CH$_{3}$N(CH$_{2}$)CH$_{2}$CH(CH$_{3}$)O* on the Ni-terminated δ-Ni$_{2}$Si(100) surface (axes b < a < c) by rev-vdW-DF2 => shortest bond from adsorbate C to surface Ni 1.94 Å, shortest bond from adsorbate N to surface Ni 1.99 Å, shortest bond from adsorbate O to surface Si 1.73 Å, shortest bond from adsorbate O to surface Ni 2.15 Å, longest C-N bond length within the adsorbate 1.48 Å, longest C-C bond length within the adsorbate 1.56 Å
CH$_{3}$C(C)CH$_{3}$/NiAl(110) with mixed Al/Ni termination by rev-vdW-DF2 => shortest bond from adsorbate C to surface Ni 1.99 Å, shortest bond from adsorbate C to surface Al 2.19 Å, longest C-C bond length within the adsorbate 1.50 Å
CH$_{3}$N(C)CH$_{2}$C(CH)O/Ni(111) by rev-vdW-DF2 => shortest bond from adsorbate C to surface Ni 1.83 Å, shortest bond from adsorbate O to surface Ni 1.91 Å, longest C-N bond length within the adsorbate 1.48 Å, longest C-C bond length within the adsorbate 1.54 Å, C-O bond length within the adsorbate 1.31 Å